Simulation summary

Calculations on tetragonal intermetallic CoIr3 in I4/mmm, No. 139 with r²SCAN yield a largest site-resolved magnetic moment of 2.08 Bohr magnetons, a magnetisation μ0M of 0.57 T, a magnitude of the spin polarisation P at the Fermi energy of 22 % and an E(lowest non-FM order) − E(FM) of 5 meV per magnetic atom.

With r²SCAN, we obtain for Chevrel-phase HgMo6Se8 (remark: the magnetic order is undecided) a largest site-resolved magnetic moment of 0.16 Bohr magnetons, a magnetisation μ0M of 0.06 T and an E(lowest non-FM order) − E(FM) of 2 meV per magnetic atom.

With r²SCAN, we obtain for cubic cerium iridium silicide (CeIrSi) in P213, No. 198 (remark: the magnetic order is undecided) a largest site-resolved magnetic moment of 0.92 Bohr magnetons, a magnetisation μ0M of 0.00 T, a magnitude of the spin polarisation P at the Fermi energy of 0.00 % and an E(lowest non-FM order) − E(FM) of -2 meV per magnetic atom.

Calculations on Co4Ga3Pb in R-3m with r²SCAN yield a largest site-resolved magnetic moment of 1.14 Bohr magnetons, a magnetisation μ0M of 0.00 T, a magnitude of the spin polarisation P at the Fermi energy of 0.00 % and an E(lowest non-FM order) − E(FM) of -10 meV per magnetic atom.

With r²SCAN+U, we obtain for triclinic bismuth gallium titanium fluoride (BiGa7Ti8F48) in P-1, No. 2 (remark: the magnetic order is undecided) a largest site-resolved magnetic moment of 0.73 Bohr magnetons, a magnetisation μ0M of 0.11 T and an E(lowest non-FM order) − E(FM) of 0.0 meV per magnetic atom.

With r²SCAN, we obtain for Y6Bi17TiO36 in P1 (remark: the magnetic order is undecided) a largest site-resolved magnetic moment of 0.06 Bohr magnetons and a magnetisation μ0M of 0.01 T.

Calculations on monoclinic Li4 Mn3 Ni3 O16 W2 in Cm, No. 8 with r²SCAN+U yield a largest site-resolved magnetic moment of 3.29 Bohr magnetons, a magnetisation μ0M of 0.04 T and an E(lowest non-FM order) − E(FM) of -28 meV per magnetic atom.

With r²SCAN, we obtain for orthorhombic sodium vanadium oxide (Na2VO3) in Pnma, No. 62 (remark: the magnetic order is undecided) a largest site-resolved magnetic moment of 0.72 Bohr magnetons, a magnetisation μ0M of 0.16 T and an E(lowest non-FM order) − E(FM) of 0.0 meV per magnetic atom.

Calculations on hexagonal intermetallic UNiZn in P-62m, No. 189 with r²SCAN yield a largest site-resolved magnetic moment of 1.95 Bohr magnetons, a magnetisation μ0M of 0.00 T, a magnitude of the spin polarisation P at the Fermi energy of 0.00 % and an E(lowest non-FM order) − E(FM) of -11 meV per magnetic atom.

Calculations on rhombohedral palladium zirconium fluoride (PdZrF6) in R-3, No. 148 with r²SCAN yield a largest site-resolved magnetic moment of 1.47 Bohr magnetons, a magnetisation μ0M of 0.00 T and an E(lowest non-FM order) − E(FM) of -6 meV per magnetic atom.

Calculations on cubic Laves phase UIr2 with r²SCAN yield a largest site-resolved magnetic moment of 2.08 Bohr magnetons, a magnetisation μ0M of 0.46 T, a magnitude of the spin polarisation P at the Fermi energy of 26 % and an E(lowest non-FM order) − E(FM) of 14 meV per magnetic atom.

With HSE, we obtain for LiNiNbO4 in P4322 a largest site-resolved magnetic moment of 1.69 Bohr magnetons, a magnetisation μ0M of 0.00 T and an E(lowest non-FM order) − E(FM) of -2 meV per magnetic atom.